Computed values

[optB88-vdW] rock-salt YN [Fm-3m], -1.5% uniaxial strain along [001] (remark: without LO-TO splitting): highest optical phonon frequency at Γ = 253 1/cm
[r²SCAN+D3(BJ)] LuSb2O4Cl [P4/mmm], +0.8% biaxial strain in the (100) plane: V/N = 15 Å³/atom
[PBEsol+D3] AgCuSrTe2 [I-4m2]: V/N = 25 Å³/atom
[SevenNet-0 (machine-learned potential)] Ba5MgS6 [C2/m]: V/N = 31 Å³/atom
[optPBE-vdW] Cu2O3SSc2 [Cm] (remark: doubtful): electron effective mass m* = 1.02 m₀
[r²SCAN] ZnSnP2 (zinc tin diphosphide) [P-4m2], external pressure of 2 GPa: V/N = 22 Å³/atom
[HSE06+D3(BJ)] AuF6NO2 [P2/m], external pressure of 2 GPa: calculated direct band gap = 4.341 eV
[r²SCAN0] ordered Mg0.5Hg0.5S [C2/m]: calculated direct band gap = 4.144 eV
[PET-OMAD-S (machine-learned potential)] InSbSn [F-43m]: maximum zone-centre phonon frequency ω_max of the modelled cell = 106.1 1/cm
[r²SCAN] FKRb2Te [P4/mmm]: maximum zone-centre phonon frequency ω_max of the modelled cell = 228.4 1/cm, alloy formation enthalpy from the Pm-3m parent compounds Rb3TeF and K3TeF = 9.057 meV atom⁻¹
[PBEsol] B2O6PbSn [R-3]: E_f = -2.0 eV/atom
[r²SCAN] CaCu2Se2 [C2/m]: V/N = 20 Å³/atom
[HSEsol] Cu2AlBSe4 [I-4], +3% uniaxial strain along [001], other dimensions held: lowest optical-branch frequency at the BZ center (negative for an imaginary mode) = 72.42 1/cm
[r²SCAN+SOC] Ga5N2As3 [R3m]: E_f = -0.2 eV/atom
[r²SCAN50] CdMg4S2Se3 [R3m]: calculated E_gap = 5.7 eV
[r²SCANh] Mg4P2O [I4/mmm]: V/N = 15 Å³/atom